DFT results

When BaSrCaSnO (space group Pmm2) (2 + 2 superlattice) is calculated with r2SCAN, the mean distance from Ca to its 2 nearest neighbours is 2.489 Å.